Compound, System, Theory, Remark, Enthalpy at 298 K relative to the separated reactants [kJ/mol]
precursor complex in the gas-phase ligand metathesis of Ru(CH3)F4 with Al(CH3)3 giving Ru(CH3)2F3 and Al(CH3)2F, quartet, PW6B95-D3(BJ)//ωB97X-D3(BJ), not checked against measurements, -116.5
product complex of the gas-phase reaction CoCp(CO)2 + SiH(OSiH3)3 → CoH(CO)2 + Si(OSiH3)3(cyclo[CHCHCHCHCH]), singlet; second reactant: a molecular model of a hydride; surface modeled: silica, PBE0-D3(BJ)//ωB97X-D3(BJ), not checked against measurements, 64.2
product complex for the gas-phase ligand-exchange reaction SiF3CH2CH3 + Zn(C2H5)2 → SiF2(CH2CH3)2 + Zn(C2H5)F, singlet, r2SCAN-D4//ωB97X-D3(BJ), not checked against measurements, -6.4
pre-reaction complex of the gas-phase ligand exchange Nb(CH3)3Cl2 + SiH3N(CH3)2 → Nb(N(CH3)2)(CH3)3Cl + SiH3Cl, singlet, PW6B95-D3(BJ)//ωB97X-D3(BJ), not checked against measurements, -12.3
pre-reaction complex for the gas-phase abstraction reaction SiH3N(CH3)2 + Br → SiH3N(CH2)(CH3) + HBr, doublet, r2SCAN-D4//ωB97X-D3(BJ), not checked against measurements, -79.7
the product complex of the gas-phase ligand exchange BH2Br + AlH3 → BH3 + AlH2Br, singlet, r2SCAN-D4//ωB97X-D3(BJ), not checked against measurements, -248.7
precursor complex in the gas-phase ligand metathesis of Hf(CH3O)(CH3)3 with Al(CH3)3 giving Hf(CH3)4 and Al(CH3O)(CH3)2, singlet, PBE0-D3(BJ)//ωB97X-D3(BJ), not checked against measurements, -79.6
the reactant complex of the gas-phase ligand exchange MoHCp(CO)3 + AlCl3 → MoCpCl(CO)3 + AlHCl2, singlet, PBE0-D3(BJ)//ωB97X-D3(BJ), not checked against measurements, -71.1
ligand-transfer intermediate in the gas-phase reaction Ta(CH3O)5 + SiH2Cl2 → Ta(CH3O)4Cl + SiH2ClOCH3, "singlet, with both the old and the new bonds", PW6B95-D3(BJ)//ωB97X-D3(BJ), not checked against measurements, -44.9
reactant complex of the gas-phase oxidative addition Ir(hfac)(CO) + H2O → IrH(hfac)(OH)(CO), singlet; hfac: hexafluoroacetylacetonate, r2SCAN-D4//ωB97X-D3(BJ), not checked against measurements, -143.2
product complex of the gas-phase protolysis TaH2Cp2Cl + HCl → TaHCp2Cl2 + H2, singlet, PW6B95-D3(BJ)//ωB97X-D3(BJ), not checked against measurements, -86.9
the reactant complex of the gas-phase ligand exchange SiBr(CH3)3 + Al(CH3)3 → Si(CH3)4 + Al(CH3)2Br, singlet, ωB97M-V//ωB97X-D3(BJ), not checked against measurements, -35.7
the product complex of the gas-phase ligand exchange InF3 + SiH(CH3)3 → InHF2 + SiF(CH3)3, singlet, PBE0-D3(BJ)//ωB97X-D3(BJ), not checked against measurements, -200.8
the reactant complex of the gas-phase protolysis Al(C2H5)(NH2)2 + NH3 → Al(NH2)3 + C2H6, singlet, r2SCAN-D4//ωB97X-D3(BJ), not checked against measurements, -79.1
intermediate of the gas-phase ligand exchange MgCp2 + Al(CH3)3 → Mg(CH3)Cp + Al(CH3)2Cp, "singlet, with both the old and the new bonds", PBE0-D3(BJ)//ωB97X-D3(BJ), not checked against measurements, -43.8
the reactant complex of the gas-phase oxidative addition Ru(C6H6) + PH3 → RuH(C6H6)(PH2), triplet, ωB97M-V//ωB97X-D3(BJ) (ωB97X-V for some structures), not checked against measurements, -138.4
product complex for the gas-phase ligand-exchange reaction MoO2(CH3)Cl + Al(CH3)3 → MoO2(CH3)2 + Al(CH3)2Cl, singlet, r2SCAN-D4//ωB97X-D3(BJ), not checked against measurements, -154.5
ligand-transfer intermediate in the gas-phase reaction ScCl3 + BBr3 → ScBrCl2 + BBr2Cl, "singlet, with both the old and the new bonds, off the path", r2SCAN-D4//ωB97X-D3(BJ), not checked against measurements, -66.5
MoBr4·(CH3)3CNH2 adduct preceding gas-phase protolysis to Mo((CH3)3CNH)Br3 and HBr, triplet, PBE0-D3(BJ)//ωB97X-D3(BJ), not checked against measurements, -101.0
the reactant complex of the gas-phase protolysis RhCl(CO)2 + CH3CH2OH → Rh(CH3CH2O)(CO)2 + HCl, singlet, PW6B95-D3(BJ)//ωB97X-D3(BJ), not checked against measurements, -116.8
the reactant complex of the gas-phase ligand exchange Hf(N(CH3)2)3Cp + Zn(C2H5)2 → Hf(N(CH3)2)2(C2H5)Cp + Zn(N(CH3)2)(C2H5), singlet, r2SCAN-D4//ωB97X-D3(BJ), not checked against measurements, -38.7
reactant complex of the gas-phase reaction Mo(MeCp)(CO)(NO) + Si(NH2)(OSiH3)3 → MoH(NHSi(OSiH3)3)(MeCp)(CO)(NO), singlet; second reactant: a molecular model of an amino group on oxide; surface modeled: silicon oxynitride, r2SCAN-D4//ωB97X-D3(BJ), not checked against measurements, -168.7
intermediate species formed as W(OH)3Br2 and H2O undergo gas-phase protonolysis to W(OH)4Br and HBr, "doublet, whose only reacting bonds are the old H-O and the new W-O", r2SCAN-D4//ωB97X-D3(BJ), not checked against measurements; strong spin-orbit coupling is left out, -32.2
reactant complex of the gas-phase ligand exchange Pt(acac)2 + Al(CH3)2Cl → Pt(acac)Cl + Al(acac)(CH3)2, singlet; acac: acetylacetonate, PBE0-D3(BJ)//ωB97X-D3(BJ), not checked against measurements, -78.3